Calculated properties

Q: What does HSE06-D3(BJ)//r²SCAN+rVV10 give for Hf(NO3)4 adsorbed on a full inhibitor layer of aniline (bound by aniline + OH* → C6H6N* + H2O; 4.2 per nm²) on amorphous HfO₂ surface bearing 6.7 OH groups per nm² (1.19 nm² supercell) (remark: not checked against measurements; one patch of a glass that a learned potential made)?
A: The energy of molecular adsorption, with negative values meaning bound is -0.52 eV.

Q: What does transition-state theory on rev-vdW-DF2//r²SCAN+rVV10 give for the reaction O-H* + MoCl5 → O-MoCl4* + HCl at a full inhibitor layer of acetylacetone (enol) (bound by Hacac + OH* → C5H7O2* + H2O; 3.6 per nm²), less one molecule per cell, on amorphous Al₂O₃ surface bearing 7.2 OH groups per nm² (1.11 nm² surface unit cell, gas-phase pressure of 10 Pa) (remark: not checked against measurements; a product has no bond to the surface, and might desorb; a surface atom is drawn up, over an unknown barrier; from a constrained structure, not a true saddle; one patch of a glass that a learned potential made; the slab has a lower form; the top may be a constrained point on the way into the layer; with estimated vibrations)?
A: The log₁₀ of the net reaction rate per surface site (s⁻¹) at 250 °C, side reactions ignored is 0.4, the log₁₀ of the net reaction rate per surface site (s⁻¹) at 400 °C, side reactions ignored is 0.1 and the log₁₀ of the net reaction rate per surface site (s⁻¹) at 550 °C, side reactions ignored is 0.0.

Q: What does optB88-vdW//r²SCAN+rVV10 give for GaCl3 adsorbed on a full inhibitor layer of butanethiol (bound by BuSH → C4H9S* + ½ H2; 5.6 per nm²) on clean TiN(100) (1.78 nm² supercell) (remark: not checked against measurements; the reference layer relaxed to a lower form)?
A: The energy of molecular adsorption, with negative values meaning bound is -0.47 eV.

Q: What does transition-state theory on rev-vdW-DF2//r²SCAN+rVV10 give for the reaction O-H* + Ru(EtCp)2 → O-Ru(EtCp)* + EtCpH (Ru(EtCp)2 = bis(ethylcyclopentadienyl)ruthenium) at a full inhibitor layer of (dimethylamino)trimethylsilane (bound by SiMe3(NMe2) + H* → SiC3H9* + C2H7N; 2.5 per nm²), less one molecule per cell, on hydroxylated α-cristobalite SiO₂(101) (4.9 single silanols/nm²) (1.63 nm² surface unit cell, gas-phase pressure of 10 Pa) (remark: not checked against measurements; the separated products may be too high; with estimated vibrations)?
A: The log10 of the desorption rate constant of the gaseous product in s⁻¹ at 250 °C is 10.4.

Task: estimate the transition-state theory on rev-vdW-DF2//r²SCAN+rVV10 result for MoOF4 adsorbed on a full inhibitor layer of bis(dimethylamino)dimethylsilane (bound by SiMe2(NMe2)2 → SiC4H12N* + C2H6N*; 1.3 per nm²) on bare tungsten(110) (1.48 nm² surface unit cell, gas-phase pressure of 10 Pa) (remark: not checked against measurements; with estimated vibrations).
Answer: log10 of the equilibrium site occupancy (fraction of sites) by the intact molecule at 400 °C, neglecting reactions -5.6

Q: What does r²SCAN+rVV10 give for the reaction MoF6 → MoF4* + F* + F* at a full inhibitor layer of acetic acid (bound by AcOH → C2H3O* + O* + ½ H2; 3.9 per nm²) on bare molybdenum(110) (1.54 nm² supercell) (remark: not checked against measurements)?
A: The final-state energy with products adsorbed, relative to reactants at infinite separation is -2.13 eV.

Q: What does transition-state theory on r²SCAN+rVV10 give for the reaction HfCl4 → HfCl3* + Cl* at a full inhibitor layer of butyltrihydroxysilane (bound by Si(nBu)(OH)3 → SiC4H11O3* + ½ H2; 5.1 per nm²) on bare ruthenium(0001) (1.57 nm² surface unit cell, gas-phase pressure of 10 Pa) (remark: not checked against measurements; from a constrained structure, not a true saddle; the inhibitors move aside, over an unknown barrier; the top may be a constrained point on the way into the layer; the top of the way in, as none of the reaction's own was located; with estimated vibrations)?
A: The Arrhenius activation energy at 250 °C, relative to the adsorbed state is 0.56 eV, the lg(A/s⁻¹) for the forward reaction of the adsorbed reactant, T = 250 °C is 12.4, the base-10 logarithm of the unimolecular rate constant from the adsorbed state in s⁻¹ at 250 °C is 7.0, the log kb (base 10, backward reaction, s⁻¹) at 250 °C is 3.9 and the log10 of the site-normalized forward reaction rate in s⁻¹ at 250 °C, treating the reaction as irreversible is -3.0.

Q: What does HSE06-D3(BJ)//r²SCAN+rVV10 give for the reaction [C9H21NO3Si]H* + Hf(NMe2)4 → [C9H21NO3Si]Hf(NMe2)3* + HNMe2 (Hf(NMe2)4 = tetrakis(dimethylamido)hafnium) at a full inhibitor layer of (3-aminopropyl)triethoxysilane (bound by APTES → SiC9H22NO3* + H*; 1.7 per nm²) on amorphous Si₃N₄ surface with 4.3 NH₂ nm⁻² and 4.3 NH nm⁻² (1.16 nm² supercell) (remark: not checked against measurements; its edge-sharing tetrahedra may be unusually reactive; one patch of a glass that a learned potential made; the reference layer relaxed to a lower form; the slab has a lower form)?
A: The final-state energy with products adsorbed, relative to reactants at infinite separation is -0.49 eV.

Task: estimate the r²SCAN+rVV10 result for the reaction Ru(EtCp)2 → C14H17Ru* + H* (by C-H scission; Ru(EtCp)2 = bis(ethylcyclopentadienyl)ruthenium) at a full inhibitor layer of butyltrihydroxysilane (bound by Si(nBu)(OH)3 → SiC4H11O3* + ½ H2; 5.4 per nm²), less one molecule per cell, on bare copper(111) (1.48 nm² supercell) (remark: not checked against measurements; the inhibitors move aside, over an unknown barrier; the reference layer relaxed to a lower form).
Answer: final-state energy with products adsorbed, relative to reactants at infinite separation 1.96 eV